Simulation summary

[r²SCAN+rVV10] alpha-cristobalite SiO2 (101) surface carrying 4.9 × 10¹⁴ single silanols/cm², band of the scissor of CH2 bonded to C and N (mixed with the antisymmetric deformation of CH3 bonded to C; 5 modes per cell) at the reacting site after the step O-H* + Hf(NEt2)4 → O-Hf(NEt2)3* + HNEt2, cell area 1.6 nm² (remark: such values missed their lab check in r2SCAN+rVV10; the product may have lower forms): lowest harmonic frequency in the band = 1458 cm⁻¹, harmonic wavenumber of the highest mode in the band = 1500 cm⁻¹